compound & symmetry & system & functional & remark & result \\
\hline
Nb & Im-3m & Mn migration by the interstitial mechanism & optB86b-vdW on r2SCAN geometries & not checked against measurements; a lower path may be missing & solution energy at the highest saddle (against bulk Mn) 2.57 eV \\
TaN & No. 189 & germanium interstitial migration & r²SCAN & not checked against measurements; may not be converged with the cell's size & solution energy at the highest saddle (against bulk Ge) 11.75 eV \\
MoSi2 & I4/mmm & Re migration by the interstitial mechanism & optB86b-vdW on r2SCAN geometries & not checked against measurements; may not be converged with the cell's size & solution energy at the highest saddle (against bulk Re) 8.48 eV \\
HfB$_2$ & No. 191 & vanadium interstitial migration & PBEsol on r2SCAN geometries & not checked against measurements; may not be converged with the cell's size & solution energy at the highest saddle (against bulk V) 12.16 eV \\
Zr & No. 194 & beryllium interstitial migration & r²SCAN & not checked against measurements & solution energy at the highest saddle (against bulk Be) 2.10 eV \\
ZrB2 & P6/mmm & Zn migration by the interstitial mechanism & PBEsol on r2SCAN geometries & not checked against measurements; may not be converged with the cell's size & solution energy at the highest saddle (against bulk Zn) 10.86 eV \\